DFT results

When decohesion at a (001) layer of oxygen atoms substituting for silicon in molybdenum disilicide in I4/mmm, No. 139 (C11b structure, 2.44 O per nm² or 1 per 4 primitive cells of the plane, neutral cell, cut between atomic planes 1.33 Å apart, with Si outermost on both sides) is calculated with PBEsol on rescaled r2SCAN geometries (remark: not checked against measurements), the change in the rigid work of separation per O atom (from the pure crystal's) is -2.20 eV, the peak traction (in rigid separation, estimated at r2SCAN's peak opening) is 30.7 GPa and the relative change in the peak traction (from the pure crystal's, estimated at r2SCAN's peak opening) is -14.5 %.

When (100) cleavage with O occupying interstitial sites on the fracture plane in titanium nitride in Fm-3m, No. 225 (2.79 O per nm² or 1 per 4 primitive cells of the plane, neutral cell, cut between atomic planes 2.12 Å apart, with Ti and N outermost on both sides) is calculated with r2SCAN+rVV10 on r2SCAN geometries (remark: not checked against measurements), the change in the rigid work of separation per O atom (from the pure crystal's) is -2.31 eV, the peak traction (in rigid separation, estimated at r2SCAN's peak opening) is 20.1 GPa and the relative change in the peak traction (from the pure crystal's, estimated at r2SCAN's peak opening) is -40.7 %.